First-principles data

Y$_{2}$TiPt$_{3}$Al$_{4}$ (P$\bar{4}$m2), point defect $\mathrm{Ti_{Al}}^{0}$ (site 1 of 3), 30-atom simulation cell, with respect to the elemental phases by PET-MAD-S 1.6 (machine-learned potential) → formation energy E$_{f}$ 0.72 eV
(110) MoIr$_{2}$Al surface (P4/mmm), 6.0 Å thin film by MS-PBEl → WF 4.79 eV
Sr9YAg4Zn2 (Cm), middle pair by r2SCAN+SOC → near-Fermi-level density of states (DOS, window half-width ≈ 0.4 eV) 0.828 states/eV per atom
BaNiRuGe$_{2}$ (I$\bar{4}$m2), point defect $\mathrm{Fe_{Ru}}$, on 1 of 5 sublattice sites by r2SCAN-L → near-Fermi-level density of states (DOS, window half-width ≈ 0.4 eV) 0.423 states/eV per atom
Y2Ni3Cu (P63/mmc) by optB88-vdW → near-Fermi-level density of states (DOS, window half-width ≈ 0.4 eV) 0.600 states/eV per atom
CaPtP (P2$_{1}$3), point defect $\mathrm{N_{i}}^{0}$, 24-atom simulation cell by BLYP → near-Fermi-level density of states (DOS, window half-width ≈ 0.4 eV) 0.364 states/eV per atom
Ca$_{3}$Zn$_{2}$As$_{4}$ (C2/m) by MS-B86bl (remark: doubtful: it includes the strain energy of another functional's geometry) → heat of formation -0.83 eV atom⁻¹
(101) Ba$_{4}$SnP surface (P4/mmm), 13.7 Å thin film by HSE06 (remark: doubtful: it includes the strain energy of another functional's geometry) → surface energy γ 0.33 J/m²
Hf$_{3}$NbCN$_{2}$ (Imm2), point defect $\mathrm{V_{C}}^{0}$, 35-atom simulation cell, with respect to the elemental phases by r2SCAN+SOC (remark: doubtful: it includes the strain energy of another functional's geometry) → formation energy E$_{f}$ 1.35 eV
Cs$_{5}$AuBr$_{4}$ (I4/mmm) by r2SCAN → CBM effective mass 0.52 m₀
Mg$_{6}$LaCu$_{2}$ (P4/mmm), point defect $\mathrm{Ca_{Mg}}$ (site 2 of 3), on 1 of 24 sublattice sites by BLYP (remark: doubtful: it includes the strain energy of another functional's geometry) → ΔE$_{sub}$ 0.07 eV
Sc$_{4}$CSb$_{2}$ (I4/mmm), point defect $\mathrm{H_{i}}^{0}$, 35-atom simulation cell by LDA → near-Fermi-level density of states (DOS, window half-width ≈ 0.4 eV) 0.695 states/eV per atom